DFT results

Sc in place of Ga or In at the interface of In0.25Ga0.75N on GaN(0001), 2.85×10¹⁴ per cm²
functional: DFT (r2SCAN)
remark: a nearly equal site gives another shift
energy relative to the main interface site (in place of Ga, in the interior of GaN): 0.11 eV
energy relative to the main interface site (in place of Ga, in the fifth atomic layer of GaN): 0.10 eV
energy relative to the main interface site (in place of Ga, in the third atomic layer of GaN): 0.08 eV
energy relative to the main interface site (in place of Ga, in the first atomic layer of GaN): 0.01 eV
energy relative to the main interface site (in place of Ga, in the second atomic layer of In0.25Ga0.75N): 0.10 eV
energy relative to the main interface site (in place of In, in the second atomic layer of In0.25Ga0.75N): 0.00 eV

Bi in place of Si at the interface of NiSi(101) on Si(111), 1.95×10¹⁴ per cm²
functional: DFT (r2SCAN)
remark: an idealized interface; this method failed its lab check
energy relative to the main interface site (in place of Si, in the interior of Si): 1.02 eV
energy relative to the main interface site (in place of Si, in the sixth atomic layer of Si): 0.94 eV
energy relative to the main interface site (in place of Si, in the third atomic layer of Si): 0.73 eV
energy relative to the main interface site (in place of Si, in the first atomic layer of Si): 0.28 eV
energy relative to the main interface site (in place of Si, in the first atomic layer of NiSi): 0.00 eV
energy relative to the main interface site (in place of Si, in the interior of NiSi): 1.85 eV

cobalt substitution for nickel at the NiSi(001)/Si(001) interface, incorporated dose: 1.12x10^14 at/cm2
functional: hybrid DFT (HSE06)
remark: the contact is strongly strained; an idealized interface; the same calculation in r2SCAN failed its lab check
energy relative to the main interface site (in place of Ni, in the third atomic layer of NiSi): 0.10 eV
energy relative to the main interface site (in place of Ni, in the fourth atomic layer of NiSi): 0.00 eV
energy relative to the main interface site (in place of Ni, in the interior of NiSi): -0.01 eV

Si→Sb substitution at the PtSi(110)/Si(111) junction interface, incorporated dose: 1.3x10^14 at/cm2
functional: DFT (r2SCAN)
remark: an idealized interface; this method failed its lab check
energy relative to the main interface site (in place of Si, in the interior of Si): 1.10 eV
energy relative to the main interface site (in place of Si, in the sixth atomic layer of Si): 1.01 eV
energy relative to the main interface site (in place of Si, in the third atomic layer of Si): 0.79 eV
energy relative to the main interface site (in place of Si, in the first atomic layer of Si): 0.46 eV
energy relative to the main interface site (in place of Si, in the first atomic layer of PtSi): 0.00 eV
energy relative to the main interface site (in place of Si, in the interior of PtSi): 1.55 eV

interstitial hydrogen atom at the interface of In0.5Al0.5P grown on (001)-oriented In0.5Ga0.5P, incorporated dose: 1.55x10^14 at/cm2
functional: DFT (r2SCAN)
energy relative to the main interface site (as an interstitial, in the interior of In0.5Ga0.5P): -0.02 eV
energy relative to the main interface site (as an interstitial, in the interface): 0.00 eV
energy relative to the main interface site (as an interstitial, in the interior of In0.5Al0.5P): 0.08 eV

Sb_Ge or Sb_Si substitutional defect at the C49-TiSi2(010)/Si0.5Ge0.5(001) interface, incorporated dose: 1.62x10^14 at/cm2
functional: hybrid DFT (HSE06)
remark: a lone dopant may differ; an idealized interface; the same calculation in r2SCAN failed its lab check
energy relative to the main interface site (in place of Ge, in the interior of Si0.5Ge0.5): 1.31 eV
energy relative to the main interface site (in place of Si, in the third atomic layer of Si0.5Ge0.5): 0.72 eV
energy relative to the main interface site (in place of Si, in the first atomic layer of C49-TiSi2): 0.00 eV
energy relative to the main interface site (in place of Si, in the interior of C49-TiSi2): 1.85 eV

Al in place of Ge or Si at the interface of Ge on Si(001), 1.69×10¹⁴ per cm²
functional: DFT (r2SCAN)
energy relative to the main interface site (in place of Si, in the interior of Si): 0.65 eV
energy relative to the main interface site (in place of Si, in the sixth atomic layer of Si): 0.62 eV
energy relative to the main interface site (in place of Si, in the third atomic layer of Si): 0.52 eV
energy relative to the main interface site (in place of Si, in the second atomic layer of Si): 0.48 eV
energy relative to the main interface site (in place of Si, in the first atomic layer of Si): 0.25 eV
energy relative to the main interface site (in place of Ge, in the first atomic layer of Ge): 0.21 eV

Be replacing Ge or Si at the interface between Ge and the Si(111) substrate, incorporated dose: 1.95x10^14 at/cm2
functional: hybrid DFT (HSE06)
energy relative to the main interface site (in place of Si, in the interior of Si): 1.23 eV
energy relative to the main interface site (in place of Ge, in the second atomic layer of Ge): 0.00 eV
energy relative to the main interface site (in place of Ge, in the interior of Ge): -0.19 eV

substitutional Be impurity (Ge or Si site) at the Si0.5Ge0.5-on-Si(001) interface, incorporated dose: 1.69x10^14 at/cm2
functional: hybrid DFT (HSE06)
remark: the alloy is an ordered stand-in
energy relative to the main interface site (in place of Si, in the interior of Si): 0.57 eV
energy relative to the main interface site (in place of Ge, in the second atomic layer of Si0.5Ge0.5): 0.11 eV
energy relative to the main interface site (in place of Si, in the second atomic layer of Si0.5Ge0.5): 0.00 eV
energy relative to the main interface site (in place of Si, in the interior of Si0.5Ge0.5): -0.12 eV

B_Si substitutional defect at the C54 TiSi2(111)/Si(001) interface, incorporated dose: 1.12x10^14 at/cm2
functional: hybrid DFT (HSE06)
remark: another sort of site lies lower; a lone dopant may differ; an idealized interface; the same calculation in r2SCAN failed its lab check
energy relative to the main interface site (in place of Si, in the interior of Si): 1.42 eV
energy relative to the main interface site (in place of Si, in the third atomic layer of Si): 0.59 eV
energy relative to the main interface site (in place of Si, in the first atomic layer of Si): 0.00 eV
energy relative to the main interface site (in place of Si, in the interior of C54-TiSi2): 1.99 eV

substitutional As impurity (Ge or Si site) at the Si0.5Ge0.5-on-Si(001) interface, incorporated dose: 1.69x10^14 at/cm2
functional: DFT (r2SCAN)
remark: the alloy is an ordered stand-in
energy relative to the main interface site (in place of Si, in the interior of Si0.5Ge0.5): 0.14 eV
energy relative to the main interface site (in place of Ge, in the interior of Si0.5Ge0.5): 0.08 eV

sulfur impurity on the Si site at a graded Si(001)/SiO2 interface, incorporated dose: 1.69x10^14 at/cm2
functional: DFT (r2SCAN)
remark: another sort of site lies lower; energies inside the oxide are probably several eV too high; a lone dopant may differ; an idealized interface; this method failed its lab check
energy relative to the main interface site (in place of Si, in the interior of Si): 1.06 eV
energy relative to the main interface site (in place of Si, in the sixth atomic layer of Si): 1.07 eV
energy relative to the main interface site (in place of Si, in the third atomic layer of Si): 0.65 eV
energy relative to the main interface site (in place of Si, in the first atomic layer of Si): 0.08 eV
energy relative to the main interface site (in place of Si, in the second atomic layer of Si): 0.00 eV
energy relative to the main interface site (in place of O, in the interface): -1.47 eV

lithium interstitial defect at the interface formed by Si0.75Ge0.25 on the (001) face of silicon, incorporated dose: 1.69x10^14 at/cm2
functional: DFT (r2SCAN)
remark: the alloy is an ordered stand-in
energy relative to the main interface site (as an interstitial, in the interior of Si): 0.06 eV
energy relative to the main interface site (as an interstitial, in the interface): 0.00 eV
energy relative to the main interface site (as an interstitial, in the interior of Si0.75Ge0.25): -0.01 eV

Si in place of Ge at the interface of GaAs on Ge(001), 1.55×10¹⁴ per cm²
functional: hybrid DFT (HSE06)
energy relative to the main interface site (in place of Ge, in the interior of Ge): 0.07 eV
energy relative to the main interface site (in place of Ge, in the third atomic layer of Ge): 0.06 eV
energy relative to the main interface site (in place of Ge, in the first atomic layer of Ge): 0.00 eV

Si→Al substitution at the MoSi2(110)/Si(111) junction interface, incorporated dose: 1.95x10^14 at/cm2
functional: DFT (r2SCAN)
remark: the contact is strongly strained; an idealized interface; this method failed its lab check
energy relative to the main interface site (in place of Si, in the interior of Si): 1.09 eV
energy relative to the main interface site (in place of Si, in the sixth atomic layer of Si): 1.02 eV
energy relative to the main interface site (in place of Si, in the third atomic layer of Si): 0.84 eV
energy relative to the main interface site (in place of Si, in the first atomic layer of Si): 0.69 eV
energy relative to the main interface site (in place of Si, in the first atomic layer of MoSi2): 0.00 eV
energy relative to the main interface site (in place of Si, in the second atomic layer of MoSi2): 0.15 eV

oxygen interstitial defect at the interface formed by GaAs on the (001) face of germanium, incorporated dose: 1.55x10^14 at/cm2
functional: DFT (r2SCAN)
remark: a nearly equal site gives another shift
energy relative to the main interface site (as an interstitial, in the interior of Ge): 0.10 eV
energy relative to the main interface site (as an interstitial, in the interface): 0.00 eV
energy relative to the main interface site (as an interstitial, in the interior of GaAs): 0.56 eV

NiAl(001)/GaAs(001) interface with Mg substituted for Ga, incorporated dose: 1.56x10^14 at/cm2
functional: DFT (r2SCAN)
remark: a lone dopant may differ; an idealized interface; this method failed its lab check on Si and Ge
energy relative to the main interface site (in place of Ga, in the interior of GaAs): 0.95 eV
energy relative to the main interface site (in place of Ga, in the sixth atomic layer of GaAs): 0.81 eV
energy relative to the main interface site (in place of Ga, in the fourth atomic layer of GaAs): 0.67 eV
energy relative to the main interface site (in place of Ga, in the second atomic layer of GaAs): 0.00 eV

Si→Sb substitution at the MoSi2(110)/Si(111) junction interface, incorporated dose: 1.95x10^14 at/cm2
functional: DFT (r2SCAN)
remark: the contact is strongly strained; an idealized interface; this method failed its lab check
energy relative to the main interface site (in place of Si, in the interior of Si): 0.88 eV
energy relative to the main interface site (in place of Si, in the sixth atomic layer of Si): 0.83 eV
energy relative to the main interface site (in place of Si, in the third atomic layer of Si): 0.72 eV
energy relative to the main interface site (in place of Si, in the first atomic layer of Si): 0.41 eV
energy relative to the main interface site (in place of Si, in the first atomic layer of MoSi2): 0.00 eV
energy relative to the main interface site (in place of Si, in the interior of MoSi2): 2.47 eV

Sb_Si at the NiSi(001)/Si(001) interface, incorporated dose: 1.12x10^14 at/cm2
functional: hybrid DFT (HSE06)
remark: the contact is strongly strained; a lone dopant may differ; an idealized interface; the same calculation in r2SCAN failed its lab check
energy relative to the main interface site (in place of Si, in the interior of Si): 1.29 eV
energy relative to the main interface site (in place of Si, in the third atomic layer of Si): 0.43 eV
energy relative to the main interface site (in place of Si, in the second atomic layer of Si): 0.00 eV
energy relative to the main interface site (in place of Si, in the first atomic layer of Si): 0.02 eV
energy relative to the main interface site (in place of Si, in the interior of NiSi): 1.60 eV

Cl as an interstitial at the interface of SiO2 on Si(001), rough model, 1.69×10¹⁴ per cm²
functional: hybrid DFT (HSE06)
remark: another sort of site lies lower; energies inside the insulator are largely the cost of charging the slab; a lone dopant may differ; an idealized interface; this method failed its lab check
energy relative to the main interface site (as an interstitial, in the interior of Si): 2.41 eV
energy relative to the main interface site (as an interstitial, in the interface): 0.00 eV
energy relative to the main interface site (in place of O, in the interface): -0.51 eV

NiSi0.5Ge0.5(010)/Si0.5Ge0.5(001) contact with Y_Ni at the interface, incorporated dose: 1.62x10^14 at/cm2
functional: DFT (r2SCAN)
remark: another sort of site lies lower; a lone dopant may differ; an idealized interface; this method failed its lab check
energy relative to the main interface site (in place of Ge, in the interior of Si0.5Ge0.5): 2.37 eV
energy relative to the main interface site (in place of Ge, in the second atomic layer of NiSi0.5Ge0.5): -0.60 eV
energy relative to the main interface site (in place of Ni, in the second atomic layer of NiSi0.5Ge0.5): 0.00 eV
energy relative to the main interface site (in place of Ni, in the interior of NiSi0.5Ge0.5): 1.89 eV
energy relative to the main interface site (in place of Ge, in the interior of NiSi0.5Ge0.5): 0.30 eV

NiGe(212)/Ge(001) interface with interstitial H, incorporated dose: 1.55x10^14 at/cm2
functional: hybrid DFT (HSE06)
remark: the contact is strongly strained; an idealized interface; the same calculation in r2SCAN failed its lab check
energy relative to the main interface site (as an interstitial, in the interior of Ge): 1.59 eV
energy relative to the main interface site (as an interstitial, in the interface): 0.00 eV
energy relative to the main interface site (as an interstitial, in the interior of NiGe): 0.58 eV

Sn-for-Ge/Si substitution at the CoSi2(001)/Si0.5Ge0.5(001) heterointerface, incorporated dose: 1.62x10^14 at/cm2
functional: hybrid DFT (HSE06)
remark: the contact is strongly strained; an idealized interface; the same calculation in r2SCAN failed its lab check
energy relative to the main interface site (in place of Si, in the interior of Si0.5Ge0.5): 0.03 eV
energy relative to the main interface site (in place of Si, in the third atomic layer of Si0.5Ge0.5): 0.04 eV
energy relative to the main interface site (in place of Si, in the second atomic layer of Si0.5Ge0.5): 0.03 eV
energy relative to the main interface site (in place of Ge, in the second atomic layer of Si0.5Ge0.5): 0.00 eV
energy relative to the main interface site (in place of Si, in the interior of CoSi2): 0.87 eV

Tl substituting for Ge or Si at the Si/Si0.75Ge0.25(001) interface, incorporated dose: 1.66x10^14 at/cm2
functional: hybrid DFT (HSE06)
remark: the alloy is an ordered stand-in
energy relative to the main interface site (in place of Si, in the interior of Si0.75Ge0.25): 0.03 eV
energy relative to the main interface site (in place of Si, in the third atomic layer of Si0.75Ge0.25): 0.00 eV
energy relative to the main interface site (in place of Si, in the second atomic layer of Si0.75Ge0.25): 0.01 eV
energy relative to the main interface site (in place of Si, in the interior of Si): 0.19 eV

H_i at the β-Si3N4/Si(111) interface, incorporated dose: 1.95x10^14 at/cm2
functional: hybrid DFT (HSE06)
remark: energies inside the insulator are largely the cost of charging the slab; an idealized interface; this method failed its lab check
energy relative to the main interface site (as an interstitial, in the interior of Si): 1.89 eV
energy relative to the main interface site (as an interstitial, in the interface): 0.00 eV

Se_Ge or Se_Si substitutional defect at the C49-TiSi2(010)/Si0.5Ge0.5(001) interface, incorporated dose: 1.62x10^14 at/cm2
functional: DFT (r2SCAN)
remark: a lone dopant may differ; an idealized interface; this method failed its lab check
energy relative to the main interface site (in place of Si, in the interior of Si0.5Ge0.5): 3.00 eV
energy relative to the main interface site (in place of Ge, in the interior of Si0.5Ge0.5): 2.86 eV
energy relative to the main interface site (in place of Si, in the sixth atomic layer of Si0.5Ge0.5): 2.88 eV
energy relative to the main interface site (in place of Si, in the third atomic layer of Si0.5Ge0.5): 1.85 eV
energy relative to the main interface site (in place of Si, in the first atomic layer of Si0.5Ge0.5): 1.12 eV
energy relative to the main interface site (in place of Si, in the first atomic layer of C49-TiSi2): 0.00 eV

Si→Al substitution at the PtSi(110)/Si(111) junction interface, incorporated dose: 1.3x10^14 at/cm2
functional: hybrid DFT (HSE06)
remark: an idealized interface; the same calculation in r2SCAN failed its lab check
energy relative to the main interface site (in place of Si, in the interior of Si): 2.05 eV
energy relative to the main interface site (in place of Si, in the third atomic layer of Si): 1.67 eV
energy relative to the main interface site (in place of Si, in the first atomic layer of PtSi): 0.05 eV
energy relative to the main interface site (in place of Si, in the third atomic layer of PtSi): 0.00 eV
energy relative to the main interface site (in place of Si, in the interior of PtSi): -0.17 eV

substitutional S impurity (Ge or Si site) at the Si0.5Ge0.5-on-Si(001) interface, incorporated dose: 1.69x10^14 at/cm2
functional: DFT (r2SCAN)
remark: the alloy is an ordered stand-in
energy relative to the main interface site (in place of Si, in the interior of Si0.5Ge0.5): 0.15 eV
energy relative to the main interface site (in place of Ge, in the interior of Si0.5Ge0.5): 0.04 eV

Si→Al substitution at the Sc3Si5(11-20)/Si(001) junction interface, incorporated dose: 1.12x10^14 at/cm2
functional: hybrid DFT (HSE06)
remark: a nearly equal site gives another shift; an idealized interface; the same calculation in r2SCAN failed its lab check
energy relative to the main interface site (in place of Si, in the interior of Si): 1.25 eV
energy relative to the main interface site (in place of Si, in the third atomic layer of Si): 0.46 eV
energy relative to the main interface site (in place of Si, in the first atomic layer of Si): 0.00 eV
energy relative to the main interface site (in place of Si, in the third atomic layer of Sc3Si5): 0.11 eV
energy relative to the main interface site (in place of Si, in the interior of Sc3Si5): -0.17 eV

As substituting for Si at the Si(001)/SiO2 interface (rough model), incorporated dose: 1.69x10^14 at/cm2
functional: hybrid DFT (HSE06)
remark: another sort of site lies lower; a nearly equal site gives another shift; energies inside the oxide are probably several eV too high; an idealized interface; this method failed its lab check
energy relative to the main interface site (in place of Si, in the interior of Si): 0.00 eV
energy relative to the main interface site (in place of Si, in the third atomic layer of Si): 0.00 eV
energy relative to the main interface site (in place of Si, in the second atomic layer of Si): 0.02 eV
energy relative to the main interface site (in place of O, in the interface): -0.26 eV
energy relative to the main interface site (in place of Si, in the interior of SiO2): 6.38 eV

Zr in place of Ga at the interface of Pt(110) on β-Ga2O3(100), 1.89×10¹⁴ per cm²
functional: DFT (r2SCAN)
remark: a lone dopant may differ; an idealized interface; this method failed its lab check on Si and Ge
energy relative to the main interface site (in place of Ga, in the interior of β-Ga2O3): 1.64 eV
energy relative to the main interface site (in place of Ga, in the sixth atomic layer of β-Ga2O3): 1.37 eV
energy relative to the main interface site (in place of Ga, in the fourth atomic layer of β-Ga2O3): 1.23 eV
energy relative to the main interface site (in place of Ga, in the first atomic layer of β-Ga2O3): 0.00 eV

Sn in place of Si at the interface of WSi2(110) on Si(111), 1.95×10¹⁴ per cm²
functional: hybrid DFT (HSE06)
remark: the contact is strongly strained; an idealized interface; the same calculation in r2SCAN failed its lab check
energy relative to the main interface site (in place of Si, in the interior of Si): 0.30 eV
energy relative to the main interface site (in place of Si, in the third atomic layer of Si): 0.17 eV
energy relative to the main interface site (in place of Si, in the second atomic layer of Si): 0.00 eV
energy relative to the main interface site (in place of Si, in the interior of WSi2): 2.42 eV